First-principles data

r2SCAN (VASP) gives one Bi atom replacing one Si atom at the (0001)-plane stacking fault SF(4,1) in carborundum [P6_3mc] (4H structure, stacking in Zhdanov notation toward the Si-polar face, net charge +1, ΔE = E(site) − E(bulk h site on the polar fault's lower-energy side)) (remark: not checked against measurements; uncertain by about 0.005 eV from the potential step across the fault) a site energy ΔE in a cubic stacking environment, 0.3 Å from the centre of the planar defect towards the cation-terminated face of 0.145 eV, a site energy E_site in cubic (ABC) stacking at a distance of 2.2 Å from the central plane of the fault in the anion-face direction of 0.070 eV, a segregation energy in a hexagonally stacked layer 2.8 Å from the fault centre towards the cation face of 0.140 eV, a site energy E_site in cubic (ABC) stacking at a distance of 4.7 Å from the central plane of the fault in the anion-face direction of 0.075 eV and a site energy E_site in cubic (ABC) stacking at a distance of 9.8 Å from the central plane of the fault in the anion-face direction of 0.087 eV.
PBEsol on rescaled r2SCAN geometries (VASP) gives interstitial Cu atom at a coherent twin interface on the (111) plane of elemental silicon [Fd-3m] (charge state +1, relative to its most stable bulk site) (remark: not checked against measurements) a site energy at 2.8 Å from the fault center with 4 Si neighbors of -0.029 eV.
RPBE on rescaled r2SCAN geometries (VASP) gives Mo on Al's site at the antiphase boundary on (111) in Al3Sc [Pm-3m] (with a shift of 1/2[1-10], relative to its site in the bulk) (remark: not checked against measurements) a relative energy of the site adjacent to 8 Al and 4 Sc atoms at a distance of 1.1 Å from the middle of the fault of 0.001 eV and a relative energy of the site adjacent to 9 Al and 3 Sc atoms at a distance of 1.1 Å from the middle of the fault of -0.851 eV.
r2SCAN (VASP) predicts that B on In's site at the intrinsic stacking fault on (111) in InAs [F-43m] (charge 0, relative to its site in the bulk) (remark: not checked against measurements) has a segregation energy in a hexagonally stacked layer 0.4 Å from the fault centre towards the cation face of 0.036 eV, a segregation energy E_seg (negative if favourable) in locally hexagonal stacking, 3.1 Å from the fault centre on the anion-face side of 0.061 eV, a site energy ΔE in a cubic stacking environment, 4.0 Å from the centre of the planar defect towards the cation-terminated face of -0.015 eV and a site energy ΔE in a cubic stacking environment, 11.1 Å from the centre of the planar defect towards the cation-terminated face of 0.002 eV.